| formula | symmetry | method | result | experiment |
|---|---|---|---|---|
| ZrSiTe | P4/nmm | HSE06+D3 | density 6.94 g/cm³ | density = 6.309 g/cm³ (tetragonal, X-ray density from lattice parameters) |
| RbBaPdS7 | C2/m | r2SCAN+rVV10 | density 3.59 g/cm³; energy above competing phases 42 meV/atom; cohesive energy 3.75 eV/atom | - |
| TbScS3 | Cmcm | r²SCAN | density 4.80 g/cm³; energy above competing phases -5 meV/atom | - |
| Ta7Ru6B8 | P6/m | r²SCAN | density 13.34 g/cm³; energy above competing phases -14 meV/atom; cohesive energy 7.52 eV/atom; states at Fermi level 0.43 per eV per atom | - |
| MgTaFe4 | F-43m | r²SCAN | density 8.91 g/cm³; energy above competing phases 68 meV/atom; cohesive energy 4.70 eV/atom; states at Fermi level 0.39 per eV per atom | - |
| RbTl2Br3 | P-3m1 | r2SCAN+rVV10 | density 6.41 g/cm³; energy above competing phases 1 meV/atom; cohesive energy 2.96 eV/atom | - |
| NaEu2InS4 | I-42m | r2SCAN+rVV10 | density 5.32 g/cm³; energy above competing phases 150 meV/atom; cohesive energy 4.27 eV/atom; states at Fermi level 0.09 per eV per atom | - |
| BeCO3 | P3_121 | r²SCAN | density 2.64 g/cm³; energy above competing phases 32 meV/atom; cohesive energy 6.01 eV/atom | - |
| LiTiP2Se6 | R3 | r2SCAN+rVV10 | density 4.24 g/cm³; cohesive energy 3.67 eV/atom | - |
| Sr2Pd8Al9 | R-3m | PBE | density 6.38 g/cm³; cohesive energy 4.04 eV/atom; states at Fermi level 0.45 per eV per atom | - |
| K3TaS4 | Cmc21 | PBE | density 2.89 g/cm³; energy above competing phases 16 meV/atom; cohesive energy 4.15 eV/atom | - |
| ScPdAl | Pnma | r²SCAN | density 5.62 g/cm³; energy above competing phases -9 meV/atom; cohesive energy 4.80 eV/atom; states at Fermi level 0.45 per eV per atom | - |
| Fe2UO6 | P2_1 | r²SCAN | density 6.94 g/cm³; energy above competing phases 47 meV/atom; cohesive energy 5.87 eV/atom | - |
| Ca3Ho4O9 | C2/m | r²SCAN | density 6.89 g/cm³; energy above competing phases 59 meV/atom | - |
| CaRu2B2 | Fddd | r²SCAN | density 6.06 g/cm³; cohesive energy 5.81 eV/atom; states at Fermi level 0.506 per eV per atom | - |
| Li2MgF4 | P4122 | r²SCAN | density 2.71 g/cm³; energy above competing phases 17 meV/atom; cohesive energy 4.64 eV/atom | - |
| CaTiN2 | R-3m | PBE | density 4.13 g/cm³; energy above competing phases 45 meV/atom; cohesive energy 5.79 eV/atom; states at Fermi level 0.01 per eV per atom | - |
| EuIr4Al | Cmmm | r²SCAN | density 15.18 g/cm³; energy above competing phases 241 meV/atom; cohesive energy 6.11 eV/atom; states at Fermi level 1.18 per eV per atom | - |
| BaRuSn4 | I4/mcm | r²SCAN | density 6.89 g/cm³; energy above competing phases 101 meV/atom; cohesive energy 3.89 eV/atom; states at Fermi level 0.23 per eV per atom | - |
| LiVNi4Ga4 | R-3m | r²SCAN | density 7.79 g/cm³; cohesive energy 3.97 eV/atom; states at Fermi level 0.33 per eV per atom | - |
| Gd2MgSiO6 | P2_1/c | r²SCAN | density 7.30 g/cm³; energy above competing phases 53 meV/atom; cohesive energy 6.54 eV/atom | - |
| BaFe2S3 | Cmcm | r2SCAN+rVV10 | density 4.35 g/cm³; cohesive energy 4.79 eV/atom | - |
| Ag2Se | P42/m | r²SCAN | density 6.63 g/cm³; energy above competing phases 6 meV/atom; cohesive energy 2.88 eV/atom | Ag2Se (P212121): cohesive energy = 2.91 eV per atom (heats of formation); Ag2Se (α, orthorhombic, P212121): density = 8.24 g/cm³ (X-ray) |
| RaBa2Mn2O8 | R-3m | r²SCAN | density 5.95 g/cm³; energy above competing phases -1 meV/atom; cohesive energy 5.21 eV/atom | - |
| LuPtAl2 | Cmcm | PBE | density 9.53 g/cm³; energy above competing phases -24 meV/atom; cohesive energy 5.12 eV/atom; states at Fermi level 0.36 per eV per atom | - |
| Tb2FeSi2 | C2/m | r²SCAN | density 7.30 g/cm³; energy above competing phases 28 meV/atom; states at Fermi level 0.45 per eV per atom | - |
| GdCuSi | P6_3/mmc | r²SCAN | density 7.21 g/cm³; cohesive energy 4.88 eV/atom; states at Fermi level 0.46 per eV per atom | - |
| Rb2Te2 | P2/m | r2SCAN+rVV10 | density 4.57 g/cm³; energy above competing phases 12 meV/atom; cohesive energy 2.69 eV/atom | - |
| GaAl2CrO6 | Cm | r2SCAN+U | density 4.54 g/cm³ | - |
| LaNiGeH | Cc | r²SCAN | density 6.90 g/cm³; energy above competing phases 64 meV/atom; cohesive energy 4.38 eV/atom; states at Fermi level 0.69 per eV per atom | - |
| KTl2YF6 | Fm-3m | r²SCAN | density 5.41 g/cm³; cohesive energy 4.51 eV/atom | - |
| EuBiO4 | P2/c | r2SCAN+rVV10 | density 8.72 g/cm³; energy above competing phases 12 meV/atom; cohesive energy 4.71 eV/atom | - |